We ran r²SCAN on AlGaPt2Mg4 [P-6m2] and found that its quadrupole coupling size (Al) is 19.0 MHz and its highest NQR line (Al) is 5.70 MHz.
We ran r²SCAN+U+rVV10 on CuRbAsCl6 [C2] and found that its quadrupole coupling size (Cu) is 91.3 MHz, its highest NQR line (Cu) is 46.3 MHz, its field gradient Vzz (As) is -3.98 ×10²¹ V/m², its field gradient's asymmetry (As) is 0.34, its quadrupole coupling size (As) is 29.9 MHz and its highest NQR line (As) is 15.3 MHz.